With HSE06 hybrid DFT, we obtain for technetium substituting for aluminum in α-Al2O3 (charge +3, spin 1/2, about C1 symmetry, nucleus: Al with 6 O at 1.79 to 2.11 Å, 2.91 Å from the atom with the most spin) (remark: the isotropic part lacks core polarization) a ²⁷Al Fermi contact coupling A_iso of 17.4 MHz and an axial part b of the aluminum-27 hyperfine interaction (A∥ = A_iso + 2b) of 1.77 MHz.
With DD-PBE0 on HSE06 geometries, we obtain for a defect pair of a missing nitrogen atom and hafnium substituting for aluminum in wurtzite AlN (charge +1, spin 1/2, about Cs symmetry, nucleus: Al with 4 N at 1.87 to 1.90 Å, 5.34 Å from the atom with the most spin, mean of 2 alike) (remark: rough, as it's sensitive to the k-mesh; the isotropic part lacks core polarization) a ²⁷Al Fermi contact coupling A_iso of 10.9 MHz and an axial part b of the aluminum-27 hyperfine interaction (A∥ = A_iso + 2b) of 1.59 MHz.